Calculated properties

compound, symmetry, system, functional, remark, result
diamond-cubic germanium, -, "N_{Ge}, at the measured lattice, charge 0, spin 1/2, about C3v symmetry, nucleus: Ge with 4 Ge at 2.45 to 2.48 Å, 4.21 Å from the atom with the most spin, mean of 3 alike", PBEsol on HSE06 geometries, probably depends on the cell's size; sensitive to the k-mesh, spin density integrated over the atom's Voronoi cell 0.007 electrons
Hf-doped SrTiO3 perovskite (1 Hf replacing Ti per 4 f.u.), -, "(001) film at -1% biaxial strain, space group P4", r²SCAN+rVV10, not checked against measurements; functionals give different space groups; for one orientation of the dopants, average length of the bonds to strontium 2.731 angstrom; shortest nearest-neighbour bond length at Sr sites 2.565 angstrom; Sr-site ECoN 10.7; maximum atomic displacement of Sr relative to its ideal position 0.11 angstrom; average length of the bonds to hafnium 2.053 angstrom; shortest nearest-neighbour bond length at Hf sites 2.049 angstrom
cleavage of the InH–Cl bond in gas-phase InHCl, -, -, B2GP-PLYP-D3(BJ)//ωB97X-D3(BJ), not checked against measurements, D_0 2.66 eV
amorphous InGaZnO4 of low density (5.24 g/cm³), -, "O atom (neighbours Ga at 1.83 Å (which has 4 O), Ga at 1.87 Å (3 O), In at 2.34 Å (5 O); 2.72 Å from the defect) at an O vacancy (charge +1; the missing O was bonded to 2 Ga and 1 Zn; nearest metals Ga at 1.8 Å, Zn at 2.1 Å, Ga at 2.7 Å, Zn at 3.1 Å and Zn at 3.6 Å)", r²SCAN, not checked against measurements; a learned potential made the glass; this form is never the stable one in HSE06, Fermi contact coupling A_iso of ¹⁷O -68.1 MHz; ¹⁷O hyperfine tensor eigenvalue closest to zero -59.0 MHz; oxygen-17 principal hyperfine parameter A of intermediate magnitude -59.6 MHz; largest-magnitude principal component of the oxygen-17 hyperfine interaction -85.7 MHz
cubic platinum, Fm-3m, "suspended 1.26 nm diameter [110]-oriented nanowire, 23 atoms per repeat", r²SCAN on rescaled PBEsol geometries, not checked against measurements, E − E_bulk per atom at 0 K 0.569 eV per atom; surface excess energy based on nominal area at 0 K 1.88 J/m²
one additional C atom incorporated in an amorphous Ta36Si14N50 matrix, -, "in one cell, at the highest saddle of the easiest endless path, with nearby atoms N 1.42, Si 1.83, Ta 2.10, Ta 2.11, Ta 2.26 Å away, without zero-point energy", RPBE on rescaled r²SCAN geometries, not checked against measurements; for H in metallic glasses such barriers are mostly above the measured ones; a learned potential made the glass, "activation energy of permeation (per atom, from diamond) 2.76 eV"
wurtzite gallium nitride, -, "Bi_{Ga}, neutral, 1e20 defects/cm³, averaged over directions", HSE06 (partly with r²SCAN force constants) + T-matrix and Boltzmann transport, the same calculation in r2SCAN missed its lab check, "κL (300 K, boundary MFP 20 nm) 16.2 W m-1 K-1; κL (300 K, boundary MFP 100 nm) 33.2 W m-1 K-1; κL (300 K, boundary MFP 1000 nm) 51.0 W m-1 K-1"
"HCHO on unpassivated, bare Mo(110)", -, "coverage 0.89 per nm², intact", RPBE, the same calculation in r2SCAN+rVV10 missed its lab check, ΔE_ads (negative means binding) -1.60 eV
β-Si3N4(0001) surface with 6.0 NH2 and 6.0 NH groups per nm², -, "C atom (in C5MoO5; bonded to O and Mo; C-O 1.15 Å, C-Mo 2.04 Å; one of 4 alike) of the adsorbed product of the step Mo(CO)6 → Mo(CO)5* + CO, coverage 0.67 per nm²", PBEsol ΔSCF on r²SCAN+rVV10 geometries, not checked against measurements; the product may have lower forms, core-level C 1s binding-energy shift (relative to C bonded to O and Mo in gaseous hexacarbonylmolybdenum) -2.57 eV
wurtzite aluminum nitride, P6_3mc, "Fe_{i}, charge +1, 3 unpaired electrons, no free-carrier scattering, 1e20 defects/cm³", HSE06 (partly with r²SCAN force constants) + T-matrix and Boltzmann transport, the same calculation in r2SCAN missed its lab check on dopants that give free carriers; the defect's scattering is probably a little low; leaves out scattering by the defect's spin or reorientation, average rate of phonon scattering by defects at 2 THz from bond-stiffness changes alone 0.16 ns⁻¹; average rate of phonon scattering by defects at 3 THz from bond-stiffness changes alone 0.95 ns⁻¹; average rate of phonon scattering by defects at 4 THz from bond-stiffness changes alone 3.6 ns⁻¹; average rate of phonon scattering by defects at 6 THz from bond-stiffness changes alone 45 ns⁻¹; average rate of phonon scattering by defects at 8 THz from bond-stiffness changes alone 100 ns⁻¹; average rate of phonon scattering by defects at 12 THz from bond-stiffness changes alone 140 ns⁻¹
"SiClF3 on Si-terminated MnP-type RhSi(011), axes b < a < c", -, -, rev-vdW-DF2, -, ΔZPVE on adsorption 0.02 eV; net Bader charge of the adsorbate -0.06 e; adsorption-induced work function change at a coverage of one adsorbate per 1.58 nm² 0.01 eV; upper end of the adsorbate's harmonic vibrational spectrum 959 cm^-1
loss of H⁺ and H2O from the neutral complex [Zn(C2O4)(H2O)4] to form [Zn(C2O4)(OH)(H2O)2]⁻ in water, -, "ligand, in any protonation state: oxalate", r²SCAN-D4/SMD//B3LYP-D4 with 12 explicit outer waters, the same calculation in ωB97M-V/SMD missed its lab check; the method's mean absolute error on like measurements is 2.6 log units, acid ionization constant (pK_a) at 25 °C 7.1
a-Ga2O3, -, metal atom (of those within 4 Å) whose 1s level changes most at interstitial H (charge +1), HSE06 ΔSCF on r²SCAN geometries, not checked against measurements; a learned potential made the glass; some sites include a lasting rearrangement of the glass, "intersite spread in the chemical shift of the Ga 2p photoelectron binding energy (1σ, restricted to the 16 sites where that atom is Ga) 0.33 eV"
a 6-atom Pt cluster on Cu(100), -, "lowest form found, unreacted with the surface", PBEsol, "the same calculation in r2SCAN+rVV10 missed its lab check; a larger cell may hold a lower, longer shape; rests on an intact structure that is metastable against reacting with the surface", "cluster binding energy per atom vs. separated adatoms on the surface (positive = bound) 0.42 eV; reaction energy for cluster(N) → cluster(N−1) + isolated adatom, all adsorbed 0.51 eV; energy per atom above the bulk-metal reference 0.40 eV; E_frag (4 + 2 atoms, fragments adsorbed) 0.95 eV; E_frag (3 + 3 atoms, fragments adsorbed) 0.41 eV"
reaction MoO2Cl2(OH2)⁺(g) → MoO2Cl2⁺(g) + H2O(g), -, -, ωB97M-V//ωB97X-D3(BJ), not checked against measurements, dissociation energy at 0 K 1.60 eV
(11-26)/(11-26) symmetric tilt interface with common [1-100] axis between two grains of hcp Os, -, -, RPBE, not checked against measurements, work of separation (W_sep) 4.83 J/m²